Computed values

Within r2SCAN meta-GGA, hexagonal Hf$_{5}$Zn [P$\bar{6}$2m] (remark: without LO-TO splitting) is found to have a highest phonon wavenumber at q = 0 (without LO–TO splitting) of 157 cm⁻¹.

Within r2SCAN meta-GGA, trigonal Mn$_{2}$NiPt$_{9}$ [P$\bar{3}$m1] (+2.4% biaxial (0001) strain at constant perpendicular cell length) (remark: without LO-TO splitting) is found to have a highest phonon wavenumber at q = 0 (without LO–TO splitting) of 195 cm⁻¹.

monoclinic Rb$_{2}$PbCd$_{2}$S$_{4}$ [C2/m] was studied in HSE06 hybrid DFT (remark: without LO-TO splitting), where its highest phonon wavenumber at q = 0 (without LO–TO splitting) equals 293 cm⁻¹.

rhombohedral Al$_{2}$B$_{2}$P$_{3}$Sb [R3m] was studied in GGA-PBEsol (remark: without LO-TO splitting), where its highest phonon wavenumber at q = 0 (without LO–TO splitting) equals 742 cm⁻¹.

Within GGA-PBEsol, hexagonal RuPd$_{5}$ [P$\bar{6}$2m] (+3% strain applied along the [11$\bar{2}$0] axis) (remark: without LO-TO splitting) is found to have a highest phonon wavenumber at q = 0 (without LO–TO splitting) of 230 cm⁻¹.

cubic Pd$_{3}$RuSi$_{8}$ [Pm$\bar{3}$m] was studied in SevenNet-0 (machine-learned potential) (remark: without LO-TO splitting), where its highest phonon wavenumber at q = 0 (without LO–TO splitting) equals 288 cm⁻¹.

Within r2SCAN meta-GGA, cubic CsCdCl3 [Pm-3m] (remark: without LO-TO splitting) is found to have a highest phonon wavenumber at q = 0 (without LO–TO splitting) of 235 cm⁻¹.

Within r2SCAN+D3(BJ)-ATM, cubic K$_{2}$PdH$_{6}$ [Fm$\bar{3}$m] (remark: without LO-TO splitting) is found to have a highest phonon wavenumber at q = 0 (without LO–TO splitting) of 1980 cm⁻¹.

cubic MgTaCu$_{4}$ [F$\bar{4}$3m] was studied in SevenNet-l3i5 (machine-learned potential) (remark: without LO-TO splitting), where its highest phonon wavenumber at q = 0 (without LO–TO splitting) equals 361 cm⁻¹.

Within HSE06+D3(BJ), rhombohedral MgAcGeBr [R$\bar{3}$m] (pressure: 1 GPa) (remark: without LO-TO splitting) is found to have a highest phonon wavenumber at q = 0 (without LO–TO splitting) of 295 cm⁻¹.

tetragonal Pb$_{2}$InO$_{3}$F [P4/nmm] was studied in HSE06 hybrid DFT (remark: without LO-TO splitting), where its highest phonon wavenumber at q = 0 (without LO–TO splitting) equals 638 cm⁻¹.

tetragonal Mg$_{6}$NiPtPd$_{4}$ [I4/mmm] (+0.8% strain applied along the [001] axis) was studied in GGA-PBEsol (remark: without LO-TO splitting), where its highest phonon wavenumber at q = 0 (without LO–TO splitting) equals 330 cm⁻¹.